Calculated properties

crystal; system; method; remark; binding energy Eb of the iridium 4f7/2 level with respect to the Fermi energy after calibration to one experimental line [eV]; Ir 4f7/2 core-level shift with respect to the substrate line [eV]; initial-state term of ΔEB(Ir 4f7/2) relative to the substrate line [eV]; final-state contribution to the Ir 4f7/2 core-level shift relative to the substrate peak [eV]
clean Ir(111); "surface Ir atom (bonded to 9 Ir, and to Cl of the adsorbate; 0.1 Å above the adsorbate-free surface's top heavy atom; one of 3 alike) beside intact adsorbed SiHCl3, areal coverage of 0.98 per square nanometer"; r2SCAN ΔSCF on r2SCAN+rVV10 geometries; "its lab check passed, but had no case like this; partly dissociated, with a bond stretched by over 18%; at best metastable, as a reacted form is lower"; 60.60; -0.21; -0.26; 0.05